Calculations on the intermediate in the aqueous cleavage of the Si-H bond of Si-H on the dimer of a nine-atom cage cut from Si(100) and capped with H (a cluster model of silicon) by F⁻ with NH4⁺ (3 further explicit waters, etchant at 1 mol/L, its parts already together, associative path; at this point: adduct) with ωB97M-V/SMD//B3LYP-D4 yield a Si-H Wiberg bond order (bond to the leaving group) of 0.91, a q_IAO(central Si) of 0.34 e, a partial charge on the leaving hydrogen from intrinsic atomic orbital analysis of -0.13 e and a bond order (Wiberg) of the new Si–F linkage of 0.23.
With ωB97M-V/SMD//B3LYP-D4, we obtain for the second transition state in the aqueous oxidation of the Si-H bond of SiH(GeH3)2-H (a cluster model of SiGe) by ClO⁻ (3 further explicit waters, etchant at 1 mol/L, multistep oxidation; at this point: H-O forms, Si-H breaks and O-Cl breaks) a Si-H Wiberg bond order (bond to the leaving group) of 0.61, a q_IAO(central Si) of 0.60 e and a partial charge on the leaving hydrogen from intrinsic atomic orbital analysis of -0.09 e.
With ωB97M-V/SMD//B3LYP-D4, we obtain for the intermediate in the aqueous cleavage of the Si-H bond of Si(OH)-H on an edge of a ten-atom cage cut from silicon and capped with H, as on a (100) face (a cluster model of silicon) by F⁻ with NH4⁺ (3 further explicit waters, etchant at 1 mol/L, its parts already together, associative path; at this point: adduct) a Si-H Wiberg bond order (bond to the leaving group) of 0.79, a q_IAO(central Si) of 0.84 e, a partial charge on the leaving hydrogen from intrinsic atomic orbital analysis of -0.27 e and a bond order (Wiberg) of the new Si–F linkage of 0.30.
Calculations on the first transition state in the aqueous cleavage of the Si-H bond of SiH2(NH2)-H (a cluster model of hydrogen-rich nitride or polysilazane) by HF (3 further explicit waters, etchant at 1 mol/L, associative path; at this point: Si-F forms) with ωB97M-V/SMD//B3LYP-D4 yield a Si-H Wiberg bond order (bond to the leaving group) of 0.95, a q_IAO(central Si) of 0.95 e, a partial charge on the leaving hydrogen from intrinsic atomic orbital analysis of -0.14 e and a Wiberg bond order of the Si–F bond being formed of 0.10.
With ωB97M-V/SMD//B3LYP-D4, we obtain for the first intermediate in the aqueous cleavage of the Si-H bond of Si(OSiH3)(SiH3)2-H (a cluster model of silicon's native oxide) by OH⁻ with N(CH3)4⁺ (3 further explicit waters, etchant at 1 mol/L, its parts already together, associative path; at this point: adduct) a Si-H Wiberg bond order (bond to the leaving group) of 0.90, a q_IAO(central Si) of 0.71 e and a partial charge on the leaving hydrogen from intrinsic atomic orbital analysis of -0.17 e.
With ωB97M-V/SMD//B3LYP-D4, we obtain for the intermediate in the aqueous cleavage of the Si-H bond of Si(SiH3)3-H (a cluster model of silicon) by HF (4 further explicit waters, etchant at 1 mol/L, associative path; at this point: adduct) a Si-H Wiberg bond order (bond to the leaving group) of 0.91, a q_IAO(central Si) of 0.34 e, a partial charge on the leaving hydrogen from intrinsic atomic orbital analysis of -0.14 e and a bond order (Wiberg) of the new Si–F linkage of 0.25.
Calculations on the second intermediate in the aqueous oxidation of the Si-H bond of SiH2(NH2)-H (a cluster model of hydrogen-rich nitride or polysilazane) by HO2⁻ (3 further explicit waters, etchant at 1 mol/L, multistep oxidation; at this point: adduct) with ωB97M-V/SMD//B3LYP-D4 yield a Si-H Wiberg bond order (bond to the leaving group) of 0.89, a q_IAO(central Si) of 0.98 e, a partial charge on the leaving hydrogen from intrinsic atomic orbital analysis of -0.20 e and a bond order (Wiberg) of the new Si–O linkage of 0.58.
Calculations on the transition state in the aqueous oxidation of the Si-H bond of Si(SiH3)3-H (a cluster model of silicon) by H2O2 (6 further explicit waters, etchant at 1 mol/L, one-step oxidation; at this point: Si-O forms, H-O forms, Si-H breaks and O-O breaks) with ωB97M-V/SMD//B3LYP-D4 yield a Si-H Wiberg bond order (bond to the leaving group) of 0.69, a q_IAO(central Si) of 0.32 e, a partial charge on the leaving hydrogen from intrinsic atomic orbital analysis of -0.10 e and a Wiberg bond order of the Si–O bond being formed of 0.39.
Calculations on the intermediate in the aqueous oxidation of the Si-H bond of Si(SiH3)3-H (a cluster model of silicon) by HO2⁻ (no further explicit waters, etchant at 1 mol/L, multistep oxidation; at this point: adduct) with ωB97M-V/SMD//B3LYP-D4 yield a Si-H Wiberg bond order (bond to the leaving group) of 0.87, a q_IAO(central Si) of 0.39 e, a partial charge on the leaving hydrogen from intrinsic atomic orbital analysis of -0.17 e and a bond order (Wiberg) of the new Si–O linkage of 0.40.